Computed values

near-interface N dangling bond back-bonded to two Si for Si3N4 on polar Al0.25Ga0.75N faces, interface 2, Al0.25Ga0.75N (000-1) (N face)/amorphous Si3N4, d = 3.4 Å into the Si3N4 by HSE06 (remark: one site in one model; the defect moves or rebonds away from this site; this method missed its lab check; includes rebonding) -> mass-weighted displacement ΔQ between the charge states (+1/0) 6.7 amu^½ Å
α-alumina, vacancy–hydrogen defect pair (v_O–H_i), charge +1, atom: O with 4 Al at 1.87 to 1.96 Å, 2.5 Å from the defect by PBEsol ΔSCF on r2SCAN geometries (remark: such values missed their lab check; the H fills the vacancy) -> core-level O 1s binding-energy shift (relative to the perfect crystal) 0.57 eV
inward diffusion of H at the Si-terminated IrSi(011) surface, axes b < a < c, 1.3 H atoms/nm², from its most stable site on the surface to that up to 2.15 Å deep by rev-vdW-DF2 (remark: not checked against measurements) -> overall barrier (without zero-point energy) 1.34 eV, zero-point correction to the barrier -0.01 eV, rate prefactor (300 °C) 6.1e+12 s⁻¹
amorphous InGaZnO4 of low density (5.24 g/cm³), In atom (neighbours O at 2.07, 2.07, 2.13, 2.18 and 2.25 Å; nearest metal Ga at 2.92 Å; 4.97 Å from the defect) at an O vacancy (charge +1; the missing O was bonded to 1 In and 2 Zn; nearest metals Zn at 2.0 Å, In at 2.2 Å, Zn at 2.9 Å, Ga at 3.1 Å and Ga at 3.3 Å) by HSE06 on r2SCAN geometries (remark: a learned potential made the glass; it may ionize in a larger cell; this form is never the stable one in HSE06) -> net s spin on the atom (in its PAW sphere) 0.009 electrons, net p spin on the atom (in its PAW sphere) 0.002 electrons, net d spin on the atom (in its PAW sphere) 0.000 electrons
hydroxylated wurtzite ZnO(0001), with 5.6 bridging OH per nm², surface Zn atom (bonded to 3 O, and to O of the adsorbate; 1.4 Å below the adsorbate-free surface's top heavy atom) beside the adsorbed product of the step O-InMe2* + H2O → O-InMe(OH)* + CH4 (earlier: InMe3 binds at O-H and loses Me as CH4), coverage 0.92 per nm² by HSE06 ΔSCF on r2SCAN+rVV10 geometries (remark: its lab check passed, but had no case like this; the slab has an unscreened polarization field; the slab's own field lowers the top's lines by roughly 0.2 eV against the substrate's; its calibration, in a metal, may not carry over; the product may have lower forms) -> core-level Zn 2p3/2 binding energy (from the vacuum level of the adsorbate-free surface, calibrated to one measured line) 1024.04 eV
gallium nitride, iridium-on-gallium substitution, M_tot = 1 μ_B at q = +1, M_tot = 2 μ_B at q = 0 by r2SCAN (remark: such energies were too low in their lab check) -> vertical emission energy if radiative (electron capture at charge +1) 0.33 eV, vertical photoionization energy (electron release from charge 0) 1.47 eV, vertical emission energy if radiative (hole capture at charge 0) 0.90 eV, vertical photoionization energy (hole release from charge +1) 2.04 eV
V_O near the m-HfO2(001)/a-SiO2 interface, 1.7 Å into the monoclinic HfO2 layer from interface 2, 3-fold coordinated by Hf by HSE06 (remark: one site in one model; this method missed its lab check; includes rebonding) -> mass-weighted displacement ΔQ between the charge states (0/-2) 11.8 amu^½ Å
(3-aminopropyl)triethoxysilane adsorbed on Mo(110), with half a layer of O in threefold hollows (2×1), molecular adsorbate, areal density 0.55 nm⁻² by r2SCAN+rVV10 (remark: not checked against measurements) -> adsorption energy (negative if bound) -2.24 eV
amorphous indium gallium zinc oxide with an atomic ratio of In:Ga:Zn = 2:1:2, O atom (neighbours Zn at 1.99 Å (which has 4 O), In at 2.05 Å (4 O), In at 2.12 Å (5 O), Zn at 2.12 Å (4 O); 3.0 Å from the defect) at an O vacancy (charge 0; the missing O was bonded to 1 In, 1 Ga and 1 Zn; nearest metals Ga at 1.6 Å, Zn at 1.6 Å, In at 2.0 Å, In at 3.5 Å and Ga at 3.6 Å) by r2SCAN with a full core hole (remark: such values missed their lab check; a learned potential made the glass) -> shift of the onset of the O K-edge absorption (relative to the same atom without the defect) -0.35 eV, shift of the centroid of the O K-edge absorption (relative to the same atom without the defect) 0.03 eV
silica (P3_121), low-quartz structure, uniaxial strain ⊥ (10-10), laterally clamped by r2SCAN (remark: past the peak, where the crystal may have given way) -> volume change (at 37.5% tensile strain) 37.5 %
zinc-blende Si0.5Ge0.5, interstitial manganese atom, ordered compound, not a random alloy, M_tot(q = +1) = 4 μB, M_tot(q = 0) = 3 μB by DD-r2SCAN (remark: the spin is unsure; such values missed their lab check) -> relaxation energy (charge +1, from the geometry of charge 0) 0.10 eV, Huang Rhys factor (charge +1, from the geometry of charge 0) 5.7, effective phonon energy (charge +1, along the +1/0 configuration coordinate) 17 meV, relaxation energy (charge 0, from the geometry of charge +1) 0.10 eV, Huang Rhys factor (charge 0, from the geometry of charge +1) 5.4, effective phonon energy (charge 0, along the +1/0 configuration coordinate) 18 meV
monoclinic (P21/c) HfO2 with Ti on 6.25% of the cation sites, clamped to the polar phase's (001) plane at +2% biaxial strain, in its own lowest orientation, one quasi-random Hf30Ti2O64 cell by HSE06 on r2SCAN+rVV10 geometries (remark: not checked against measurements) -> computed band gap (counting any defect levels) 4.62 eV